Relaxed structures from a DFT study of Ru at the coincidence interface of Rh(111) with TiN(001)

They can include metastable forms and reference structures, such as a clean host or a free molecule. Learned potentials proposed many of the starting structures, and made any amorphous part.

A periodic cell (N44Rh95RuTi44), relaxed in r2SCAN with the first 38 atoms held:
184
Lattice="-2.6874 9.3093 0 -10.7495 0 0 0.4083 1.3822 21.9983" pbc="T T T"
N -6.881 10.196 18.382
Ti -6.222 1.343 18.542
N -8.317 1.757 18.542
N -1.761 2.547 18.546
Ti -3.831 2.932 18.534
N -5.904 3.469 18.491
Ti -7.936 3.831 18.547
N -10.029 4.297 18.529
N -3.457 5.067 18.523
Ti -5.543 5.539 18.524
N -7.606 6.022 18.494
N -11.761 6.814 18.474
N -5.158 7.612 18.507
Ti -7.256 8.15 18.543
N -9.307 8.539 18.509
Ti -4.852 9.744 18.547
Ti -10.439 2.173 18.62
Ti -1.404 4.754 18.635
Ti -9.648 6.369 18.592
Ti -3.11 7.27 18.577
Ti -11.348 8.917 18.623
N -2.752 9.334 18.558
Rh -2.211 2.111 20.636
Rh -3.568 4.478 20.612
Rh -7.611 6.613 20.608
Rh -4.902 6.829 20.635
Rh -8.946 8.991 20.632
Rh -7.676 2.021 20.659
Rh -6.253 4.283 20.658
Rh -3.489 9.085 20.696
Rh -4.891 2.052 20.825
Rh -9.053 4.38 20.77
Rh -6.227 9.084 20.819
Rh -2.175 6.724 20.885
Rh -10.283 2.064 21.022
Rh -0.878 4.394 21.004
Rh -10.323 6.718 20.964
Rh -11.631 9.037 21.001
Rh -6.686 4.527 0.9
Rh -8.044 6.85 0.941
Rh -8.046 2.211 0.96
Rh -5.342 2.223 0.961
Rh -2.682 2.228 1.024
Rh -9.364 4.549 1.046
Rh -4.013 4.578 0.959
Rh -5.338 6.897 0.975
Rh -9.4 9.18 0.956
Rh -6.684 9.215 0.986
Rh -10.695 6.89 1.122
Rh -2.653 6.865 1.104
Rh -12.035 9.213 1.144
Rh -4.014 9.195 1.053
Rh -10.696 2.219 1.155
Rh -1.3 4.541 1.152
Rh -5.358 3.765 3.135
Rh -6.698 6.083 3.148
Rh -6.687 1.438 3.179
Rh -4.024 1.436 3.172
Rh -1.327 1.434 3.234
Rh -8.015 3.768 3.191
Rh -2.684 3.765 3.218
Rh -9.35 6.098 3.247
Rh -4.028 6.094 3.196
Rh -8.036 8.417 3.171
Rh -5.368 8.418 3.187
Rh -2.656 8.419 3.243
Rh -9.342 1.445 3.281
Rh -10.69 3.766 3.272
Rh -12.044 6.096 3.272
Rh -10.689 8.425 3.278
Rh -2.675 0.646 5.367
Rh -10.705 0.66 5.41
Rh -5.375 0.653 5.403
Rh -6.706 2.981 5.422
Rh -4.031 2.982 5.365
Rh -1.307 2.987 5.386
Rh -8.034 5.311 5.445
Rh -5.376 5.313 5.363
Rh -2.659 5.307 5.37
Rh -6.724 7.639 5.38
Rh -4.002 7.631 5.369
Rh -8.017 0.667 5.482
Rh -9.357 2.997 5.469
Rh -10.696 5.334 5.473
Rh -12.03 7.647 5.459
Rh -9.374 7.639 5.509
Rh -2.669 2.199 7.503
Rh -4.014 4.546 7.496
Rh -1.315 4.538 7.543
Rh -2.649 6.842 7.532
Rh -5.365 6.873 7.505
Rh -6.719 9.191 7.546
Rh -4.004 9.173 7.518
Rh -10.73 2.214 7.566
Rh -5.363 2.205 7.572
Rh -6.707 4.522 7.606
Rh -12.063 9.182 7.621
Rh -8.004 2.21 7.729
Rh -9.369 4.563 7.718
Ru -10.719 6.89 7.703
Rh -8.057 6.856 7.698
Rh -9.373 9.167 7.774
Rh -3.973 1.434 9.698
Rh -1.319 1.413 9.741
Rh -2.668 3.743 9.71
Rh -5.298 3.754 9.732
Rh -4.022 6.066 9.694
Rh -5.344 8.398 9.682
Rh -9.451 1.412 9.786
Rh -10.807 3.719 9.766
Rh -12.132 6.045 9.754
Rh -6.637 6.052 9.784
Rh -2.713 8.383 9.775
Rh -10.816 8.427 9.995
Rh -7.941 8.362 10.026
Rh -6.653 1.401 10.072
Rh -8.06 3.745 10.089
Rh -9.444 6.096 10.068
Ti -1.733 2.633 12.008
Ti -3.441 5.082 11.977
Ti -5.108 7.583 12.015
Ti -4.133 0.844 12.079
Ti -8.375 1.753 12.118
Ti -5.877 3.424 12.101
Ti -10.077 4.274 12.099
Ti -7.603 5.976 12.124
Ti -11.806 6.854 12.105
Ti -2.742 9.449 12.074
N -6.273 1.331 12.187
N -7.974 3.857 12.206
N -9.676 6.372 12.195
N -7.251 8.086 12.165
Ti -9.341 8.535 12.16
N -11.383 8.924 12.189
N -10.425 2.188 12.324
N -3.807 3.002 12.306
N -1.386 4.712 12.33
N -5.513 5.527 12.292
N -3.081 7.233 12.298
N -4.786 9.783 12.284
N -6.871 10.199 14.244
Ti -6.27 1.329 14.292
N -8.343 1.741 14.277
Ti -10.427 2.176 14.334
N -1.741 2.587 14.311
Ti -3.799 3.002 14.286
N -5.896 3.431 14.268
Ti -7.981 3.858 14.311
N -10.055 4.285 14.289
Ti -1.383 4.721 14.306
N -3.449 5.12 14.312
Ti -5.52 5.545 14.294
N -7.608 5.972 14.264
Ti -9.691 6.383 14.302
N -11.762 6.822 14.276
Ti -3.092 7.245 14.297
N -5.161 7.66 14.267
Ti -7.235 8.086 14.285
N -9.321 8.511 14.259
Ti -11.407 8.927 14.316
N -2.718 9.358 14.288
Ti -4.779 9.77 14.288
N -6.268 1.327 16.414
Ti -8.346 1.736 16.412
Ti -1.74 2.582 16.445
N -3.818 3.005 16.436
Ti -5.899 3.45 16.386
N -7.975 3.862 16.432
Ti -10.05 4.278 16.439
Ti -3.443 5.107 16.445
N -5.526 5.546 16.435
Ti -7.613 6.004 16.39
N -9.683 6.402 16.435
Ti -11.76 6.819 16.432
Ti -5.158 7.638 16.403
N -7.24 8.09 16.414
Ti -9.321 8.528 16.378
Ti -2.721 9.356 16.434
N -4.794 9.768 16.439
Ti -6.868 10.188 16.359
N -10.416 2.161 16.483
N -1.374 4.692 16.479
N -3.086 7.231 16.458
N -11.397 8.94 16.454

A periodic cell (N44Rh95RuTi44), relaxed in r2SCAN with the first 38 atoms held:
184
Lattice="-2.6874 9.3093 0 -10.7495 0 0 0.4083 1.3822 21.9983" pbc="T T T"
N -6.881 10.196 18.382
Ti -6.222 1.343 18.542
N -8.317 1.757 18.542
N -1.761 2.547 18.546
Ti -3.831 2.932 18.534
N -5.904 3.469 18.491
Ti -7.936 3.831 18.547
N -10.029 4.297 18.529
N -3.457 5.067 18.523
Ti -5.543 5.539 18.524
N -7.606 6.022 18.494
N -11.761 6.814 18.474
N -5.158 7.612 18.507
Ti -7.256 8.15 18.543
N -9.307 8.539 18.509
Ti -4.852 9.744 18.547
Ti -10.439 2.173 18.62
Ti -1.404 4.754 18.635
Ti -9.648 6.369 18.592
Ti -3.11 7.27 18.577
Ti -11.348 8.917 18.623
N -2.752 9.334 18.558
Rh -2.211 2.111 20.636
Rh -3.568 4.478 20.612
Rh -7.611 6.613 20.608
Rh -4.902 6.829 20.635
Rh -8.946 8.991 20.632
Rh -7.676 2.021 20.659
Rh -6.253 4.283 20.658
Rh -3.489 9.085 20.696
Rh -4.891 2.052 20.825
Rh -9.053 4.38 20.77
Rh -6.227 9.084 20.819
Rh -2.175 6.724 20.885
Rh -10.283 2.064 21.022
Rh -0.878 4.394 21.004
Rh -10.323 6.718 20.964
Rh -11.631 9.037 21.001
Rh -6.691 4.531 0.901
Rh -8.048 6.855 0.941
Rh -8.049 2.213 0.957
Rh -5.348 2.227 0.961
Rh -2.687 2.232 1.02
Rh -9.367 4.551 1.043
Rh -4.018 4.582 0.959
Rh -5.342 6.901 0.975
Rh -9.404 9.184 0.957
Rh -6.691 9.216 0.989
Rh -10.7 6.894 1.12
Rh -2.659 6.87 1.102
Rh -12.041 9.217 1.144
Rh -4.018 9.2 1.055
Rh -10.701 2.225 1.153
Rh -1.304 4.546 1.152
Rh -5.366 3.77 3.136
Rh -6.705 6.09 3.149
Rh -6.695 1.445 3.181
Rh -4.03 1.446 3.166
Rh -1.335 1.442 3.233
Rh -8.022 3.772 3.191
Rh -2.692 3.771 3.217
Rh -9.356 6.099 3.238
Rh -4.036 6.099 3.194
Rh -8.048 8.422 3.182
Rh -5.377 8.426 3.186
Rh -2.661 8.425 3.247
Rh -9.352 1.455 3.273
Rh -10.698 3.778 3.278
Rh -12.051 6.103 3.269
Rh -10.696 8.434 3.276
Rh -10.714 0.672 5.409
Rh -5.391 0.662 5.412
Rh -2.688 0.658 5.367
Rh -6.715 2.993 5.418
Rh -4.044 2.99 5.368
Rh -1.318 2.994 5.383
Rh -5.386 5.32 5.363
Rh -2.666 5.318 5.371
Rh -6.727 7.649 5.375
Rh -4.015 7.642 5.367
Rh -12.055 7.662 5.44
Rh -8.023 0.67 5.49
Rh -9.362 3.004 5.467
Rh -10.707 5.339 5.466
Rh -8.047 5.324 5.451
Rh -9.382 7.66 5.505
Rh -2.676 2.214 7.502
Rh -1.335 4.535 7.541
Rh -4.022 4.562 7.496
Rh -5.377 6.887 7.503
Rh -2.669 6.861 7.529
Rh -6.735 9.21 7.54
Rh -4.015 9.186 7.518
Rh -10.736 2.222 7.564
Rh -5.383 2.199 7.579
Rh -6.709 4.524 7.606
Rh -12.067 9.205 7.62
Rh -8.01 2.211 7.731
Rh -9.369 4.57 7.717
Rh -10.718 6.908 7.708
Rh -8.056 6.878 7.68
Ru -9.372 9.188 7.762
Rh -1.331 1.429 9.737
Rh -3.979 1.453 9.711
Rh -5.307 3.773 9.733
Rh -2.678 3.759 9.71
Rh -4.039 6.089 9.69
Rh -5.366 8.416 9.685
Rh -9.471 1.43 9.799
Rh -10.814 3.74 9.755
Rh -6.656 6.074 9.777
Rh -1.41 6.061 9.766
Rh -2.721 8.4 9.765
Rh -6.66 1.42 10.039
Rh -7.985 8.387 9.96
Rh -10.812 8.464 9.996
Rh -8.066 3.757 10.088
Rh -9.453 6.103 10.094
Ti -1.734 2.632 12.009
Ti -3.434 5.086 11.966
Ti -5.113 7.581 12.01
Ti -4.131 0.834 12.067
Ti -8.364 1.748 12.11
Ti -5.868 3.42 12.106
Ti -10.073 4.266 12.104
Ti -7.597 5.974 12.117
Ti -11.801 6.847 12.091
Ti -2.742 9.442 12.072
N -6.27 1.329 12.181
N -7.969 3.853 12.206
N -9.675 6.374 12.201
N -7.242 8.079 12.185
Ti -9.327 8.524 12.157
N -11.379 8.914 12.182
N -10.422 2.184 12.317
N -3.804 3.002 12.307
N -1.38 4.703 12.334
N -5.508 5.524 12.297
N -3.081 7.229 12.304
N -4.783 9.777 12.286
N -6.868 10.196 14.244
Ti -6.266 1.323 14.291
N -8.34 1.737 14.273
Ti -10.423 2.17 14.331
N -1.738 2.583 14.312
Ti -3.796 3 14.285
N -5.892 3.427 14.268
Ti -7.977 3.854 14.309
N -10.052 4.282 14.289
Ti -1.381 4.719 14.307
N -3.446 5.118 14.315
Ti -5.515 5.542 14.295
N -7.605 5.969 14.266
Ti -9.688 6.38 14.301
N -11.759 6.819 14.277
Ti -3.089 7.243 14.294
N -5.157 7.657 14.272
Ti -7.233 8.083 14.286
N -9.317 8.509 14.258
Ti -11.402 8.925 14.313
N -2.715 9.355 14.287
Ti -4.778 9.767 14.287
N -6.266 1.325 16.415
Ti -8.344 1.735 16.411
Ti -1.739 2.58 16.444
N -3.816 3.003 16.436
Ti -5.897 3.447 16.386
N -7.974 3.86 16.432
Ti -10.049 4.276 16.438
Ti -3.441 5.106 16.447
N -5.525 5.544 16.436
Ti -7.612 6.002 16.392
N -9.682 6.401 16.434
Ti -11.758 6.819 16.434
Ti -5.157 7.637 16.406
N -7.238 8.089 16.418
Ti -9.319 8.527 16.377
Ti -2.719 9.354 16.433
N -4.793 9.766 16.439
Ti -6.867 10.186 16.36
N -10.415 2.159 16.481
N -1.373 4.69 16.479
N -3.084 7.23 16.458
N -11.395 8.938 16.452

A periodic cell (N44Rh95RuTi44), relaxed in r2SCAN with the first 38 atoms held:
184
Lattice="-2.6874 9.3093 0 -10.7495 0 0 0.4083 1.3822 21.9983" pbc="T T T"
N -6.881 10.196 18.382
Ti -6.222 1.343 18.542
N -8.317 1.757 18.542
N -1.761 2.547 18.546
Ti -3.831 2.932 18.534
N -5.904 3.469 18.491
Ti -7.936 3.831 18.547
N -10.029 4.297 18.529
N -3.457 5.067 18.523
Ti -5.543 5.539 18.524
N -7.606 6.022 18.494
N -11.761 6.814 18.474
N -5.158 7.612 18.507
Ti -7.256 8.15 18.543
N -9.307 8.539 18.509
Ti -4.852 9.744 18.547
Ti -10.439 2.173 18.62
Ti -1.404 4.754 18.635
Ti -9.648 6.369 18.592
Ti -3.11 7.27 18.577
Ti -11.348 8.917 18.623
N -2.752 9.334 18.558
Rh -2.211 2.111 20.636
Rh -3.568 4.478 20.612
Rh -7.611 6.613 20.608
Rh -4.902 6.829 20.635
Rh -8.946 8.991 20.632
Rh -7.676 2.021 20.659
Rh -6.253 4.283 20.658
Rh -3.489 9.085 20.696
Rh -4.891 2.052 20.825
Rh -9.053 4.38 20.77
Rh -6.227 9.084 20.819
Rh -2.175 6.724 20.885
Rh -10.283 2.064 21.022
Rh -0.878 4.394 21.004
Rh -10.323 6.718 20.964
Rh -11.631 9.037 21.001
Rh -6.69 4.532 0.9
Rh -8.048 6.856 0.94
Rh -8.049 2.216 0.959
Rh -5.345 2.228 0.959
Rh -2.685 2.231 1.024
Rh -9.367 4.553 1.046
Rh -4.017 4.582 0.959
Rh -5.341 6.902 0.975
Rh -9.404 9.185 0.956
Rh -6.689 9.218 0.988
Rh -10.7 6.895 1.121
Rh -2.657 6.87 1.103
Rh -12.04 9.219 1.145
Rh -4.017 9.201 1.055
Rh -10.7 2.225 1.157
Rh -1.303 4.545 1.152
Rh -5.365 3.773 3.135
Rh -6.704 6.091 3.147
Rh -6.694 1.447 3.177
Rh -4.032 1.444 3.172
Rh -1.333 1.443 3.234
Rh -8.019 3.775 3.192
Rh -2.692 3.773 3.217
Rh -9.355 6.104 3.244
Rh -4.036 6.1 3.193
Rh -8.046 8.422 3.179
Rh -5.376 8.426 3.188
Rh -2.66 8.426 3.247
Rh -9.346 1.455 3.281
Rh -10.695 3.779 3.279
Rh -12.052 6.103 3.268
Rh -10.696 8.434 3.275
Rh -10.715 0.673 5.407
Rh -5.382 0.665 5.402
Rh -2.684 0.66 5.367
Rh -6.715 2.99 5.421
Rh -4.04 2.994 5.364
Rh -1.317 2.997 5.384
Rh -8.046 5.322 5.448
Rh -5.383 5.323 5.361
Rh -2.666 5.319 5.371
Rh -4.013 7.641 5.367
Rh -12.05 7.662 5.446
Rh -6.728 7.65 5.38
Rh -8.024 0.669 5.484
Rh -9.363 3.005 5.468
Rh -10.709 5.339 5.461
Rh -9.379 7.653 5.496
Rh -2.676 2.218 7.505
Rh -1.325 4.539 7.546
Rh -4.025 4.555 7.499
Rh -5.376 6.885 7.51
Rh -2.671 6.857 7.531
Rh -6.726 9.207 7.546
Rh -4.014 9.187 7.519
Rh -10.738 2.22 7.56
Rh -5.373 2.212 7.57
Rh -6.718 4.53 7.609
Rh -12.076 9.209 7.628
Rh -9.359 4.562 7.735
Rh -10.725 6.895 7.709
Rh -8.049 6.869 7.681
Rh -8.012 2.232 7.75
Rh -9.374 9.191 7.781
Rh -3.986 1.449 9.7
Rh -1.33 1.431 9.738
Rh -5.322 3.772 9.723
Rh -2.677 3.757 9.717
Rh -4.037 6.083 9.694
Rh -5.355 8.422 9.689
Rh -9.457 1.447 9.791
Rh -10.801 3.736 9.752
Rh -6.66 6.058 9.775
Rh -1.409 6.059 9.767
Rh -2.723 8.397 9.768
Rh -7.958 8.373 10.013
Rh -10.83 8.463 10.037
Rh -6.668 1.432 10.08
Ru -8.065 3.76 10.096
Rh -9.448 6.096 10.099
Ti -1.734 2.632 12.012
Ti -3.435 5.088 11.974
Ti -5.11 7.579 12.008
Ti -4.13 0.836 12.075
Ti -8.373 1.754 12.117
Ti -5.866 3.419 12.108
Ti -10.077 4.27 12.108
Ti -7.599 5.975 12.121
Ti -11.804 6.85 12.091
Ti -2.747 9.445 12.077
N -6.27 1.327 12.191
N -7.972 3.855 12.189
N -9.678 6.374 12.204
N -7.248 8.081 12.167
Ti -9.332 8.53 12.165
N -11.382 8.92 12.177
N -10.426 2.184 12.325
N -3.807 3.003 12.306
N -1.38 4.704 12.334
N -5.509 5.524 12.298
N -3.081 7.231 12.303
N -4.785 9.779 12.286
N -6.869 10.196 14.244
Ti -6.268 1.325 14.294
N -8.341 1.739 14.278
Ti -10.429 2.169 14.336
N -1.74 2.584 14.312
Ti -3.795 2.998 14.287
N -5.893 3.429 14.27
Ti -7.978 3.856 14.283
N -10.053 4.283 14.292
Ti -1.383 4.722 14.308
N -3.446 5.118 14.313
Ti -5.513 5.546 14.296
N -7.606 5.97 14.266
Ti -9.69 6.383 14.303
N -11.761 6.821 14.278
Ti -3.09 7.246 14.296
N -5.16 7.658 14.27
Ti -7.233 8.084 14.288
N -9.32 8.51 14.261
Ti -11.404 8.925 14.316
N -2.717 9.356 14.287
Ti -4.781 9.765 14.29
N -6.267 1.326 16.414
Ti -8.346 1.736 16.412
Ti -1.739 2.582 16.445
N -3.818 3.004 16.436
Ti -5.898 3.449 16.385
N -7.975 3.861 16.426
Ti -10.049 4.276 16.439
Ti -3.442 5.106 16.446
N -5.527 5.544 16.436
Ti -7.612 6.002 16.391
N -9.682 6.401 16.434
Ti -11.759 6.819 16.435
Ti -5.158 7.636 16.406
N -7.239 8.089 16.416
Ti -9.32 8.528 16.378
Ti -2.72 9.355 16.434
N -4.794 9.767 16.44
Ti -6.867 10.187 16.36
N -10.415 2.161 16.483
N -1.373 4.691 16.479
N -3.085 7.23 16.459
N -11.396 8.939 16.451

A periodic cell (N44Rh95RuTi44), relaxed in r2SCAN with the first 38 atoms held:
184
Lattice="-2.6874 9.3093 0 -10.7495 0 0 0.4083 1.3822 21.9983" pbc="T T T"
N -6.881 10.196 18.382
Ti -6.222 1.343 18.542
N -8.317 1.757 18.542
N -1.761 2.547 18.546
Ti -3.831 2.932 18.534
N -5.904 3.469 18.491
Ti -7.936 3.831 18.547
N -10.029 4.297 18.529
N -3.457 5.067 18.523
Ti -5.543 5.539 18.524
N -7.606 6.022 18.494
N -11.761 6.814 18.474
N -5.158 7.612 18.507
Ti -7.256 8.15 18.543
N -9.307 8.539 18.509
Ti -4.852 9.744 18.547
Ti -10.439 2.173 18.62
Ti -1.404 4.754 18.635
Ti -9.648 6.369 18.592
Ti -3.11 7.27 18.577
Ti -11.348 8.917 18.623
N -2.752 9.334 18.558
Rh -2.211 2.111 20.636
Rh -3.568 4.478 20.612
Rh -7.611 6.613 20.608
Rh -4.902 6.829 20.635
Rh -8.946 8.991 20.632
Rh -7.676 2.021 20.659
Rh -6.253 4.283 20.658
Rh -3.489 9.085 20.696
Rh -4.891 2.052 20.825
Rh -9.053 4.38 20.77
Rh -6.227 9.084 20.819
Rh -2.175 6.724 20.885
Rh -10.283 2.064 21.022
Rh -0.878 4.394 21.004
Rh -10.323 6.718 20.964
Rh -11.631 9.037 21.001
Rh -6.687 4.528 0.899
Rh -8.045 6.851 0.94
Rh -8.047 2.211 0.958
Rh -5.343 2.224 0.96
Rh -2.683 2.227 1.026
Rh -9.365 4.55 1.046
Rh -4.014 4.578 0.959
Rh -5.339 6.898 0.974
Rh -9.401 9.181 0.956
Rh -6.687 9.214 0.987
Rh -10.697 6.891 1.121
Rh -2.655 6.866 1.103
Rh -12.038 9.214 1.145
Rh -4.014 9.196 1.056
Rh -10.697 2.22 1.157
Rh -1.301 4.54 1.153
Rh -5.361 3.766 3.135
Rh -6.699 6.084 3.147
Rh -6.69 1.44 3.178
Rh -4.029 1.438 3.172
Rh -1.33 1.436 3.234
Rh -8.015 3.768 3.19
Rh -2.689 3.767 3.215
Rh -9.351 6.097 3.242
Rh -4.032 6.094 3.195
Rh -8.043 8.415 3.179
Rh -5.372 8.419 3.187
Rh -2.656 8.419 3.247
Rh -9.342 1.447 3.281
Rh -10.692 3.773 3.277
Rh -12.048 6.098 3.269
Rh -10.692 8.429 3.276
Rh -10.711 0.665 5.407
Rh -5.377 0.656 5.402
Rh -2.68 0.652 5.367
Rh -6.71 2.979 5.422
Rh -4.035 2.985 5.365
Rh -1.313 2.987 5.383
Rh -8.041 5.314 5.447
Rh -5.379 5.312 5.361
Rh -2.661 5.31 5.371
Rh -6.725 7.642 5.379
Rh -4.009 7.633 5.368
Rh -12.045 7.654 5.444
Rh -8.018 0.662 5.49
Rh -9.362 2.998 5.462
Rh -10.702 5.33 5.465
Rh -9.372 7.643 5.495
Rh -2.671 2.206 7.505
Rh -4.02 4.544 7.5
Rh -1.324 4.527 7.542
Rh -2.664 6.848 7.532
Rh -5.37 6.875 7.506
Rh -6.719 9.194 7.541
Rh -4.01 9.179 7.52
Rh -10.727 2.211 7.567
Rh -5.379 2.194 7.58
Rh -6.706 4.525 7.601
Rh -12.073 9.194 7.618
Rh -8.006 2.217 7.745
Rh -9.361 4.553 7.717
Rh -10.72 6.885 7.707
Rh -8.044 6.856 7.692
Rh -9.371 9.186 7.817
Rh -3.981 1.437 9.69
Rh -1.323 1.418 9.749
Rh -5.308 3.745 9.723
Rh -2.669 3.745 9.713
Rh -4.029 6.078 9.694
Rh -5.35 8.401 9.684
Rh -9.448 1.417 9.785
Rh -10.805 3.73 9.759
Rh -6.641 6.05 9.782
Rh -1.405 6.042 9.769
Rh -2.71 8.39 9.767
Rh -7.957 8.378 10.027
Rh -10.812 8.466 10.043
Ru -6.635 1.409 10.083
Rh -8.049 3.734 10.096
Rh -9.449 6.104 10.093
Ti -1.732 2.636 12.013
Ti -3.434 5.086 11.969
Ti -5.112 7.58 12.012
Ti -4.127 0.843 12.076
Ti -8.369 1.759 12.104
Ti -5.874 3.434 12.113
Ti -10.077 4.273 12.103
Ti -7.604 5.975 12.118
Ti -11.807 6.848 12.09
Ti -2.746 9.447 12.08
N -6.275 1.336 12.172
N -7.975 3.862 12.212
N -9.677 6.376 12.201
N -7.249 8.085 12.17
Ti -9.334 8.529 12.169
N -11.384 8.916 12.183
N -10.424 2.187 12.322
N -3.806 3.004 12.307
N -1.381 4.707 12.335
N -5.511 5.525 12.292
N -3.083 7.233 12.302
N -4.787 9.783 12.282
N -6.87 10.2 14.243
Ti -6.27 1.331 14.267
N -8.341 1.741 14.278
Ti -10.426 2.175 14.332
N -1.739 2.586 14.312
Ti -3.795 3.005 14.288
N -5.894 3.432 14.27
Ti -7.98 3.859 14.314
N -10.054 4.285 14.291
Ti -1.381 4.723 14.31
N -3.447 5.12 14.313
Ti -5.518 5.547 14.296
N -7.607 5.972 14.265
Ti -9.69 6.38 14.303
N -11.762 6.821 14.278
Ti -3.091 7.244 14.296
N -5.16 7.66 14.268
Ti -7.234 8.085 14.288
N -9.32 8.512 14.262
Ti -11.406 8.926 14.316
N -2.717 9.358 14.286
Ti -4.778 9.768 14.29
N -6.268 1.326 16.408
Ti -8.345 1.735 16.414
Ti -1.74 2.582 16.445
N -3.817 3.004 16.436
Ti -5.898 3.449 16.386
N -7.974 3.861 16.433
Ti -10.05 4.278 16.44
Ti -3.442 5.107 16.446
N -5.526 5.545 16.436
Ti -7.612 6.004 16.392
N -9.683 6.403 16.434
Ti -11.759 6.821 16.435
Ti -5.158 7.638 16.404
N -7.239 8.091 16.415
Ti -9.32 8.528 16.377
Ti -2.72 9.356 16.432
N -4.794 9.768 16.439
Ti -6.867 10.189 16.359
N -10.415 2.161 16.482
N -1.374 4.692 16.48
N -3.085 7.231 16.458
N -11.395 8.94 16.451

A periodic cell (N44Rh95RuTi44), relaxed in r2SCAN with the first 38 atoms held:
184
Lattice="-2.6874 9.3093 0 -10.7495 0 0 0.4083 1.3822 21.9983" pbc="T T T"
N -6.881 10.196 18.382
Ti -6.222 1.343 18.542
N -8.317 1.757 18.542
N -1.761 2.547 18.546
Ti -3.831 2.932 18.534
N -5.904 3.469 18.491
Ti -7.936 3.831 18.547
N -10.029 4.297 18.529
N -3.457 5.067 18.523
Ti -5.543 5.539 18.524
N -7.606 6.022 18.494
N -11.761 6.814 18.474
N -5.158 7.612 18.507
Ti -7.256 8.15 18.543
N -9.307 8.539 18.509
Ti -4.852 9.744 18.547
Ti -10.439 2.173 18.62
Ti -1.404 4.754 18.635
Ti -9.648 6.369 18.592
Ti -3.11 7.27 18.577
Ti -11.348 8.917 18.623
N -2.752 9.334 18.558
Rh -2.211 2.111 20.636
Rh -3.568 4.478 20.612
Rh -7.611 6.613 20.608
Rh -4.902 6.829 20.635
Rh -8.946 8.991 20.632
Rh -7.676 2.021 20.659
Rh -6.253 4.283 20.658
Rh -3.489 9.085 20.696
Rh -4.891 2.052 20.825
Rh -9.053 4.38 20.77
Rh -6.227 9.084 20.819
Rh -2.175 6.724 20.885
Rh -10.283 2.064 21.022
Rh -0.878 4.394 21.004
Rh -10.323 6.718 20.964
Rh -11.631 9.037 21.001
Rh -6.691 4.531 0.9
Rh -8.049 6.855 0.94
Rh -8.05 2.215 0.959
Rh -5.346 2.227 0.96
Rh -2.686 2.231 1.024
Rh -9.368 4.553 1.046
Rh -4.018 4.581 0.958
Rh -5.342 6.901 0.974
Rh -9.404 9.184 0.955
Rh -6.69 9.217 0.988
Rh -10.7 6.894 1.122
Rh -2.658 6.87 1.103
Rh -12.041 9.218 1.146
Rh -4.017 9.199 1.056
Rh -10.7 2.225 1.158
Rh -1.304 4.545 1.152
Rh -5.366 3.772 3.134
Rh -6.705 6.09 3.147
Rh -6.694 1.446 3.177
Rh -4.033 1.443 3.172
Rh -1.335 1.442 3.234
Rh -8.021 3.774 3.191
Rh -2.693 3.772 3.217
Rh -9.356 6.103 3.246
Rh -4.037 6.099 3.194
Rh -8.047 8.421 3.178
Rh -5.377 8.425 3.186
Rh -2.662 8.424 3.246
Rh -9.348 1.452 3.281
Rh -10.696 3.778 3.279
Rh -12.052 6.102 3.27
Rh -10.697 8.433 3.277
Rh -10.717 0.671 5.409
Rh -5.382 0.663 5.403
Rh -2.685 0.658 5.367
Rh -6.716 2.989 5.419
Rh -4.041 2.992 5.364
Rh -1.317 2.995 5.384
Rh -8.048 5.321 5.449
Rh -5.387 5.321 5.361
Rh -2.667 5.32 5.371
Rh -4.015 7.641 5.366
Rh -12.052 7.663 5.445
Rh -6.729 7.65 5.378
Rh -8.026 0.67 5.489
Rh -9.365 3.001 5.465
Rh -10.707 5.338 5.465
Rh -9.379 7.652 5.499
Rh -2.675 2.215 7.503
Rh -1.334 4.539 7.537
Rh -4.025 4.557 7.497
Rh -5.378 6.884 7.506
Rh -2.669 6.858 7.532
Rh -6.727 9.205 7.548
Rh -4.017 9.184 7.519
Rh -10.738 2.225 7.569
Rh -5.377 2.212 7.575
Rh -6.71 4.533 7.6
Rh -12.077 9.206 7.63
Rh -8.017 2.226 7.735
Rh -9.365 4.568 7.736
Rh -10.717 6.894 7.728
Rh -8.057 6.864 7.697
Rh -9.375 9.194 7.775
Rh -1.337 1.424 9.743
Rh -3.984 1.455 9.701
Rh -5.314 3.767 9.733
Rh -2.682 3.757 9.71
Rh -4.039 6.082 9.695
Rh -5.36 8.411 9.687
Rh -9.468 1.437 9.797
Rh -10.816 3.75 9.751
Rh -6.667 6.067 9.774
Rh -1.401 6.054 9.759
Rh -2.725 8.399 9.766
Rh -10.831 8.444 10.041
Rh -7.963 8.361 10.021
Rh -6.66 1.413 10.074
Rh -8.085 3.768 10.098
Ru -9.463 6.107 10.098
Ti -1.733 2.633 12.014
Ti -3.436 5.081 11.972
Ti -5.109 7.579 12.014
Ti -4.126 0.838 12.071
Ti -8.368 1.75 12.118
Ti -5.869 3.415 12.102
Ti -10.069 4.266 12.105
Ti -7.597 5.966 12.116
Ti -11.805 6.843 12.095
Ti -2.743 9.444 12.079
N -6.269 1.325 12.188
N -7.965 3.849 12.214
N -9.674 6.365 12.187
N -7.247 8.083 12.17
Ti -9.331 8.535 12.166
N -11.38 8.916 12.179
N -10.422 2.182 12.316
N -3.804 3 12.308
N -1.381 4.702 12.337
N -5.509 5.524 12.296
N -3.078 7.227 12.302
N -4.783 9.778 12.283
N -6.868 10.196 14.244
Ti -6.266 1.327 14.294
N -8.34 1.737 14.276
Ti -10.423 2.169 14.333
N -1.738 2.582 14.311
Ti -3.798 2.997 14.288
N -5.892 3.427 14.27
Ti -7.976 3.853 14.315
N -10.052 4.28 14.292
Ti -1.384 4.716 14.309
N -3.447 5.116 14.314
Ti -5.514 5.539 14.293
N -7.606 5.969 14.268
Ti -9.687 6.376 14.275
N -11.76 6.818 14.277
Ti -3.092 7.244 14.296
N -5.159 7.657 14.268
Ti -7.231 8.083 14.287
N -9.318 8.507 14.26
Ti -11.403 8.923 14.316
N -2.715 9.355 14.286
Ti -4.778 9.768 14.289
N -6.266 1.325 16.415
Ti -8.345 1.734 16.411
Ti -1.738 2.581 16.444
N -3.816 3.003 16.436
Ti -5.897 3.448 16.387
N -7.974 3.86 16.433
Ti -10.049 4.276 16.439
Ti -3.441 5.106 16.447
N -5.527 5.544 16.436
Ti -7.612 6.003 16.392
N -9.682 6.4 16.428
Ti -11.758 6.817 16.434
Ti -5.157 7.636 16.404
N -7.239 8.088 16.415
Ti -9.319 8.526 16.377
Ti -2.719 9.353 16.432
N -4.793 9.766 16.439
Ti -6.866 10.185 16.36
N -10.415 2.16 16.481
N -1.372 4.691 16.479
N -3.084 7.229 16.458
N -11.395 8.937 16.451
